Calculated properties

Compound & Space group & Functional & Remark & Average Fermi velocity [10⁵ m/s] \\
\hline
TiS2 & No. 164 & PBE+D3(BJ) & - & 3.351 \\
hcp Co & No. 194 & DFT-PBEsol & doubtful & 3.471 \\